| formula | symmetry | case | functional | result |
|---|---|---|---|---|
| orthorhombic AlCuLa₂S₅ | Cmc2₁, no. 36 | electrons | r²SCAN+SOC | Seebeck coefficient at 600 K (doping 1e+18 per cm³) -572 μV/K; Seebeck coefficient at 600 K (doping 1e+19 per cm³) -375 μV/K; Seebeck coefficient at 600 K (doping 1e+20 per cm³) -186 μV/K; Seebeck coefficient at 600 K (doping 1e+21 per cm³) -47 μV/K |
| orthorhombic Ga₂SrB₂O₇ | Cmcm, no. 63 | electrons | HSE06+SOC | Seebeck coefficient at 600 K (doping 1e+18 per cm³) -474 μV/K; Seebeck coefficient at 600 K (doping 1e+19 per cm³) -279 μV/K; Seebeck coefficient at 600 K (doping 1e+20 per cm³) -110 μV/K |